First-principles data

crystal; symmetry; theory; lattice constant a [Å]; lattice constant b [Å]; lattice constant c [Å]; density [g/cm³]; mean distance to the nearest neighbour [Å]; β of the conventional cell [°]
monoclinic PdNiGe2; P21/m; PBE; 5.606; 3.557; 6.099; 8.475; 2.420; 90.28